Calculated properties

surface reaction CH3C(C)C(C)CHCHCC* + O* ⟶ CH2C(C)C(C)CHCHCC* + OH* on the Ru(0001) slab; harmonic transition-state theory on r2SCAN+rVV10//rev-vdW-DF2 (remark: the same calculation in rev-vdW-DF2 missed its lab check on barriers); log10 k_fwd (s⁻¹ per site, unit coverages) at 200 °C -0.6; log10 k_fwd (s⁻¹ per site, unit coverages) at 300 °C 1.7; log10 k_fwd (s⁻¹ per site, unit coverages) at 400 °C 3.4; common logarithm of the rate constant of the back reaction in s⁻¹ per site, at 300 °C and unit coverages 6.4
clean Si(111)-2×2 with adatoms, gain peak (mostly the Si-H stretch of SiH bonded to four Si) in the infrared difference spectrum (after less before, reacting groups only, field normal to the surface, 20 cm-1 line width) of the step SiH4(g) → SiH3* + H* (at an adatom and the nearest rest atom (bare Si and bare Si)), 1.5 nm² surface cell; r2SCAN+rVV10 (remark: not checked against measurements; this method's intensities are noisy on Si and Ge, and weak ones by twofold or more; the product may have lower forms); IR intensity gained per cell (single-line equivalent at equal height) 52 km/mol
neutral F atom interacting with a neutral Cl atom in vacuum, head-on impact, CM-frame energies, lowest electronic state obtained; scalar-relativistic MP2 (remark: not checked against measurements); turning-point distance for a collision energy of 1 eV 1.268 Å; turning-point distance for a collision energy of 3 eV 1.213 Å; turning-point distance for a collision energy of 10 eV 1.096 Å; turning-point distance for a collision energy of 30 eV 0.943 Å; turning-point distance for a collision energy of 100 eV 0.749 Å; turning-point distance for a collision energy of 300 eV 0.563 Å
HNEtMe adsorbed on bare Mo(110), molecular adsorption, coverage 0.89 nm⁻²; rev-vdW-DF2; shortest bond length between an N atom of the adsorbate and an Mo atom of the surface 2.35 Å
gas-phase reaction Te(iPr)Cl → TeCl + iPr; a collision-limit estimate on ωB97M(2)//PBE0-D3(BJ) (remark: not checked against measurements; spin-orbit coupling is treated only roughly); upper limit of log10 k∞ (k∞ in s⁻¹) at 200 °C -5.2; upper limit of log10 k∞ (k∞ in s⁻¹) at 300 °C -1.1; upper limit of log10 k∞ (k∞ in s⁻¹) at 400 °C 1.8
gas-phase reaction MoO2Cl2 + NH3 → MoO2Cl(NH2) + HCl; transition-state theory on ωB97M-V//PBE0-D3(BJ) (remark: not checked against measurements; the barrier from the reactants' complex may be much higher); log10 k_eff (s⁻¹) per molecule at 100 Pa co-reactant pressure and 200 °C -5.1; log10 k_eff (s⁻¹) per molecule at 100 Pa co-reactant pressure and 300 °C -3.7; log10 k_eff (s⁻¹) per molecule at 100 Pa co-reactant pressure and 400 °C -2.7
atomic I adsorbed on Si-terminated CoSi2(111) precovered with 7.2 I per nm², 1.12 nm² cell; rev-vdW-DF2; closest I(ads)–Si(surf) contact 2.58 Å; closest I(ads)–Co(surf) contact 2.70 Å
4H-silicon carbide, V_Si-B_C associate, 4H polytype, charge -3, on the Si site with 4 C at 1.88 to 1.89 Å and the C site with 4 Si at 1.88 to 1.90 Å, atom: C with 3 Si at 1.78 to 1.80 Å, 2.0 Å from the defect; r2SCAN; ground-state Bader charge of C -2.60 e; change in C Bader charge relative to the perfect crystal 0.13 e
amorphous oxide of In and Zn in the atomic ratio 1:1, In atom (bonded to 6 O at 2.14 to 2.32 Å), pristine structure from quench run 1; r2SCAN with semicore states (remark: such values missed their lab check, which had only other elements; a learned potential made the glass); ¹¹⁵In nuclear quadrupole coupling constant (C_Q) -27 MHz
an SnS-type monolayer of SnSe, at -4% biaxial strain, relaxed from a polar start; HSE06 on r2SCAN+rVV10 geometries (remark: not checked against measurements); calculated bandgap energy 1.41 eV
freestanding (100)-oriented cubic fluorite CeO2 (Fm-3m) film 6 cation layers thick, clean surface; r2SCAN+rVV10 (remark: not checked against measurements; the k-mesh can miss a band edge); E_vac − E_VBM averaged over both surfaces 7.20 eV; E_vac − E_CBM averaged over both faces 5.33 eV; calculated bandgap energy (counting any surface states) 1.87 eV
the reaction Ni(iPr-dad)2(g) + 2 SiH3N(CH3)2(g) → NiSi2(s) + 4 CH3C(CH2)NH2(g) + 2 CH3NCH2(g) + 2 C2H4(g) + 2 H2(g), iPr-dad: 1,4-diisopropyl-1,4-diazabutadiene; RPBE//rev-vdW-DF2 (remark: this method missed its lab check, putting depositions too far uphill); ΔEel for the reaction 1.36 eV; ΔG_rxn (200 °C, each gas at 1 bar) -4.45 eV; ΔG_rxn (300 °C, each gas at 1 bar) -5.58 eV; ΔG_rxn (400 °C, each gas at 1 bar) -6.70 eV
underdense amorphous InGaZnO4 of density 5.53 g/cm³, In atom (neighbours O at 2.06, 2.07, 2.07 and 2.08 Å; nearest metal In at 3.26 Å; 2.54 Å from the defect) at an O vacancy (charge +1; the missing O was bonded to 4 In; nearest metals In at 2.2 Å, In at 2.3 Å, In at 2.5 Å, In at 2.5 Å and Ga at 3.5 Å); LAK on r2SCAN geometries (remark: a learned potential made the glass; this form is never the stable one in HSE06); s-orbital spin population in the atom's PAW sphere 0.001 electrons; p-electron spin moment of the atom within its PAW sphere -0.001 electrons; on-site d spin population (PAW sphere) 0.000 electrons
a-SiCN:H with 39 at.% H (modeled as Si36N22C28H54), one Ar atom, energetically preferred site in one glass model, centered 2.86 Å from the nearest atom of the unperturbed network, closest approach Ar–H at 2.88 Å; r2SCAN+rVV10 (remark: not checked against measurements; the glass is a bond-switching model); incorporation energy relative to the isolated gas species (negative if bound) -0.24 eV; E_sol(with ZPE) − E_sol(without ZPE) 0.01 eV
W native oxide, modeled as a-WO3 with 4.1 OH/nm², reaction O-H* + MoO2Cl2 → O-MoOCl2(OH)*, surface cell area 1.46 nm²; rev-vdW-DF2//r2SCAN+rVV10 (remark: not checked against measurements; one patch of a glass that a learned potential made); reaction energy from the separated reactants to the adsorbed products -0.65 eV
amorphous In-Ga-Zn oxide (In:Ga:Zn = 2:1:1), Zn atom (bonded to 4 O; 3.74 Å from the defect) at an O vacancy holding two H (charge +2; as one H on metal and a hydroxyl; the missing O was bonded to 1 In, 1 Ga and 1 Zn; nearest metals Ga at 1.8 Å, Zn at 2.1 Å, In at 2.1 Å, Ga at 3.0 Å and Zn at 3.6 Å); r2SCAN (remark: such values missed their lab check; a learned potential made the glass; includes a lasting rearrangement of the glass); ⁶⁷Zn quadrupole coupling constant (C_Q) 26.2 MHz; quadrupolar asymmetry 0.67
CH3CH* → CH3C* + H* step on the Si-terminated PtSi(011) slab (axes b < a < c); RPBE//rev-vdW-DF2; activation energy (Ea) relative to the adsorbed reactant state 1.57 eV
asymmetric Σ3 (110)/(114) [1-10] tilt boundary in diamond-cubic carbon; r2SCAN (remark: from thin grains and few k-points, so it can be tenths of an eV off; the two grains' band edges are offset, which narrows the gap; may depend on the cell's size); highest occupied eigenvalue relative to the bulk VBM -0.01 eV; E_LUL − E_CBM,bulk -2.37 eV
ligand redistribution MoOCl3(g) + Si2H6(g) → MoH(O)Cl2(g) + SiH3SiH2Cl(g); ωB97X-D3(BJ); internuclear separation of the reacting Mo–Cl bond in the first reactant 2.24 Å; BO_Mayer(Mo–Cl) of the reacting bond in reactant 1 1.09; Mo partial charge in the first reactant (Hirshfeld scheme) 0.76 e; reacting Si-H bond distance in reactant 2 1.49 Å; Mayer bond order of the second reactant's reacting silicon–hydrogen bond 0.95; Hirshfeld charge of the reacting Si atom in the second reactant 0.2 e
Pca2₁ ZrO2, coherently strained (001) film, 0% biaxial, single ferroelectric domain, 1-axis long, 3-axis parallel to the fluorite-referenced polarization; r2SCAN (remark: not checked against measurements); d33,eff of a clamped film along the film normal -3.91 pm/V
amorphous 2:1:2 indium-gallium-zinc oxide, In atom (neighbours O at 1.97, 2.04, 2.13 and 2.17 Å; nearest metal In at 3.16 Å; 2.5 Å from the defect) at an O vacancy (charge +1; the missing O was bonded to 1 In and 3 Zn; nearest metals Zn at 1.6 Å, Zn at 1.9 Å, In at 2.5 Å, Zn at 3.2 Å and Zn at 3.5 Å); LAK on r2SCAN geometries (remark: not checked against measurements; a learned potential made the glass; the isotropic part lacks core polarization; this form is never the stable one in HSE06); Fermi contact term for ¹¹⁵In 110 MHz; principal value of A(¹¹⁵In) with the smallest magnitude 95.0 MHz; ¹¹⁵In hyperfine interaction along the principal axis of second-strongest coupling 99.0 MHz; ¹¹⁵In hyperfine interaction along the principal axis of strongest coupling 136 MHz
monoclinic (P21/c) ZrO2 with Sn on 12.5% of the cation sites, stress-free, one quasi-random Zr28Sn4O64 cell; HSE06 on r2SCAN+rVV10 geometries (remark: not checked against measurements); highest occupied state relative to that of the ferroelectric Pca2_1 phase (anion alignment) 0.03 eV; conduction-band offset relative to the polar Pca21 phase (anion-aligned) -0.26 eV
clean (100)-oriented TiN surface, C atom (bonded to 3 H and Ga, and to Ti of the surface) of intact adsorbed GaMe3, areal coverage of 0.86 per square nanometer; PBEsol ΔSCF on r2SCAN+rVV10 geometries (remark: its lab check passed, but had no case like this; the hole is probably overscreened in this small cell); C 1s core-level binding energy (CLBE, Fermi-level reference, aligned to one measured peak) 284.54 eV
W (110), bare, Mo(CO)6 adsorbed on a full inhibitor layer of bis(dimethylamino)dimethylsilane (bound by SiMe2(NMe2)2 → SiC4H12N* + C2H6N*; 1.3 per nm²), less one molecule per cell,, surface cell area 1.48 nm², p = 10 Pa; transition-state theory on rev-vdW-DF2//r2SCAN+rVV10 (remark: not checked against measurements; the adsorbed molecule has taken so much charge that it has all but reacted; with estimated vibrations); log10(equilibrium coverage) of the molecularly adsorbed species at 250 °C, as a fraction of sites and with reactions neglected 0.0
aluminum nitride, point defect Si_Al, charge +1, C3v symmetry, atom: the defect's Si, with 4 N as neighbours; HSE06 at r2SCAN's lattice; ωE (stiffest axis, all other atoms clamped) 560 cm⁻¹
(100)-(2×1) Si0.5Ge0.5 with one H on each dimer atom, etch step H(g) → H (on the site's own Si), with the surface's Ge-Si (the named bond) parted (the first reaction of H• near the Si-Ge back bond of (*Ge)2SiH2; once the site has reacted with 1 H2), four-coordinate silicon site, initial bond distances 1.49 and 1.49 Å to hydrogen, 2.38 and 2.38 Å to germanium, 1.22 nm² cell; r2SCAN+rVV10 (remark: not checked against measurements; one random arrangement of the alloy); energy change from the separated reactants to the product -1.25 eV
an isolated pair of neutral Li and Y atoms, lowest electronic state found; scalar-relativistic r2SCAN; HOMO energy at 0.1 Å -4.04 eV; HOMO energy at 0.125 Å -4.00 eV; HOMO energy at 0.15 Å -4.00 eV; HOMO energy at 0.2 Å -4.07 eV; HOMO energy at 0.25 Å -4.15 eV; HOMO energy at 0.3 Å -4.00 eV
wurtzite GaN (space group P63mc), interstitial N next to interstitial N, charge +2, Cs symmetry, atom: one of the defect's two N, with 2 N and 1 Ga as neighbours; r2SCAN (remark: the defect has a further local mode, which wasn't calculated); ωE (stiffest axis, all other atoms clamped) 1085 cm⁻¹; second-highest vibrational wavenumber from the single-atom partial Hessian (all other atoms frozen) 972 cm⁻¹; Einstein wavenumber along the softest principal axis (all other atoms fixed) 426 cm⁻¹
cubic niobium (space group Im-3m), B in an interstitial site at the coherent twin boundary with (112) twin plane, after shear displacement parallel to the boundary plane, starting from the ideal structure; PBEsol on r2SCAN geometries (remark: not checked against measurements; may be too low, as whole planes slid; may not be converged with the cell's size); segregation energy at the lowest-energy site in the fault (negative = bound) -0.267 eV
electron-impact ion-pair formation from gas-phase CoHF giving CoF⁺ and H⁻; CCSD(T)//ωB97X-D3(BJ) (remark: not checked against measurements); thermochemical threshold at 0 K 10.91 eV
unsaturated bond on a Ge atom bonded to three O atoms, close to the interface of GeO2 on Ge(001), 3.7 Å into the amorphous GeO2 from interface 2, total charge 0, reaction: Ge• + HCl → Ge-Cl + H; RPBE (remark: one path at one site in one model; the released atom ends up bonded, not free; an end point may not be fully relaxed; more than one step, with one saddle converged; the path dips below its start; not checked against measurements); forward reaction barrier 1.64 eV
bond cleavage in MoOCl3* yielding MoCl3* and O* on the Mo/N-terminated (001) facet of β-phase Mo2N; optB88-vdW//rev-vdW-DF2 (remark: the same calculation in rev-vdW-DF2 missed its lab check; it probably has a faster way to split); activation energy (Ea) relative to the adsorbed reactant state 1.69 eV; ETS − E(gas-phase reactant) -3.96 eV